Calculated properties

| compound | system | method | remark | energy to replace one silicon atom with tantalum using the elemental solids as reservoirs [eV] | seg. energy (ref. like site at depth 5.4 Å, negative favors this site) [eV] |
|---|---|---|---|---|---|
| single Ta_Si substitution in the top atomic plane of the Si-terminated (021) surface of C49-TiSi₂ | axes a < c < b | RPBE on rescaled rev-vdW-DF2 geometries | the same calculation in rev-vdW-DF2 missed its lab check on pure metals; the real surface would probably be partly covered by its own adatoms; metastable, as the impurity lies lower away from the site | 1.84 | 0.46 |